* In₃PuCl₆ (P2₁/c, No. 14): r²SCAN+U average Bader volume per In atom 31.9 Å³, average Bader volume per Pu atom 20.4 Å³, average Bader volume per Cl atom 33.8 Å³
* Sc₃O₃N (P2₁/m, No. 11): r²SCAN shifted to the HSE06 gap long-wavelength refractive index 2.25, ε_∞ 5.08, 589 nm refractive index 2.34, double refraction at long wavelengths 0.104, 589 nm birefringence 0.143, energy at which direct absorption first reaches 1 per micrometre 3.16 eV
* CsBaHgBr5 (C2/c): r²SCAN+rVV10 5p orbital population per Cs atom (occupied states) 6.0, DOS-weighted average of E − E_VBM over occupied Cs 5p states -6.33 eV, 5p orbital population per Ba atom (occupied states) 6.0, DOS-weighted average of E − E_VBM over occupied Ba 5p states -11.00 eV, 5d orbital population per Hg atom (occupied states) 10, DOS-weighted average of E − E_VBM over occupied Hg 5d states -5.23 eV
* GeS₂F₁₂ (Pnnm, No. 58): HSE06 calculated band-gap energy 7.25 eV
* TlAg₂BiI₆ (R3, No. 146): r²SCAN+rVV10 atomic volume 37.6 Å³ per atom
* Ca2TiO4 (P21/c): r2SCAN atomic volume 13.5 Å³ per atom
* HfNbV (Imma): r2SCAN N_5d(E_F) of Hf in states/(eV·Hf atom) 1.23, N_4d(E_F) of Nb in states/(eV·Nb atom) 0.91, N_3d(E_F) of V in states/(eV·V atom) 1.10
* CaNi₄Si₄ (I4/m, No. 87): r2SCAN optical reflectivity R at 450 nm 51 %, optical reflectivity R at 550 nm 55 %, optical reflectivity R at 633 nm 50 %, optical reflectivity R at 650 nm 50 %
* Al₂WO₆ (P3̄1m, No. 162): r²SCAN shifted to the HSE06 gap long-wavelength refractive index 2.20, ε_∞ 4.86, 589 nm refractive index 2.29, double refraction at long wavelengths 0.102, 589 nm birefringence 0.137, Abbe number 18
* Hg3MnTe4 (P-43m): r²SCAN+rVV10 atomic volume 33.8 Å³ per atom
* BaGaAl₃ (I4mm, No. 107): r2SCAN resistivity–mean free path product along the worst axis 58.0 ×10⁻¹⁶ Ω m²
* RbK2LiPb4 (Cmcm): r2SCAN 6p orbital population per Pb atom (occupied states) 2.9, DOS-weighted average of E − E_VBM over occupied Pb 6p states -1.70 eV
* Ba₃Pd₈Au (R3m, No. 160): r2SCAN mean Bader charge on barium atoms 1.21 e, mean Bader charge on palladium atoms -0.41 e, mean Bader charge on gold atoms -0.38 e
* TlFeF₃ (Cmmm, No. 65): r²SCAN+U 6s orbital population per Tl atom (occupied states) 1.9, DOS-weighted average of E − E_VBM over occupied Tl 6s states -3.79 eV, 6p orbital population per Tl atom (occupied states) 0.5, DOS-weighted average of E − E_VBM over occupied Tl 6p states -5.23 eV, 3d orbital population per Fe atom (occupied states) 6.1, DOS-weighted average of E − E_VBM over occupied Fe 3d states -3.36 eV
* CuAg₁₂Au₃ (P4/mmm, No. 123): r2SCAN atomic volume 17.0 Å³ per atom
* Sc₃CoRu₂Sn₃ (P6̄2m, No. 189): r2SCAN principal EFG component V_zz at the Sn site 12.8 ×10²¹ V/m², (V_xx − V_yy)/V_zz at the Sn site 0.16